[GGA-PBEsol] substitutional Al at the Σ5(310)[001] symmetric tilt grain boundary in fcc Cu, 1 Al atom per 0.20 nm² of GB, loaded normal to the GB at 0 K, lateral dimensions fixed, 40-site bicrystal, minimum width 3.6 Å, GB spacing 12 Å, strain relative to the clean bicrystal length, tension positive: normal stress under 0% tensile strain = -1.0 GPa, normal stress under 3% tensile strain = 4.4 GPa, normal stress under 6% tensile strain = 9.2 GPa, normal stress under 9% tensile strain = 13.1 GPa, normal stress under 12% tensile strain = 16.2 GPa, normal stress under 15% tensile strain = 17.8 GPa